Simulation summary

## Ba$_{4}$TiRuO$_{8}$ (space group Cmmm, No. 65)
v2-sregTM results
maximum spin magnetic moment on a single atom: 1.342 Bohr magnetons

## Ca$_{2}$FePbO$_{6}$ (space group I4/m, No. 87), on the lattice of Sr2FePbO6
HSE06 results
calculated VBM–CBM gap: 0.00 eV

## Sr$_{2}$SH$_{2}$ (space group P$\bar{3}$m1, No. 164), +2.25% shear strain between [1-100] and [0001]
r2SCAN results
median energy of optical excitations: 7.093 eV
strain energy per atom: 1.110 meV per atom
tangential stress: 0.743 GPa

## HfSi$_{3}$C$_{4}$ (space group Amm2, No. 38), Amm2 order
HSE06 results
cell length a: 3.183 angstrom
b-axis length: 6.454 angstrom
c: 9.072 angstrom
density: 5.538 g/cc
average nearest-neighbor distance: 1.916 angstrom